DFT results

1. rhombohedral CoAg (space group R$\bar{3}$m), without spin polarization: RPA@PBEsol (remark: doubtful: it includes the strain energy of another functional's geometry) energy relative to the ferromagnetic start 379.2 meV per Co atom
2. tetragonal MnAl$_{2}$B$_{2}$ (space group P4/mbm): r2SCAN meta-GGA net magnetic moment 0.41 μB/atom
3. triclinic BeZnSi$_{2}$As$_{4}$ (space group P1): HSE06 hybrid DFT calculated band gap 1.72 eV
4. orthorhombic PbCuPt$_{2}$O$_{6}$ (space group Cmmm), keeping the PbPdPt$_{2}$O$_{6}$ lattice: r2SCAN meta-GGA mean distance to the nearest neighbour 2.052 Å, mean distance from the Cu site to its 4 nearest neighbours 2.007 Å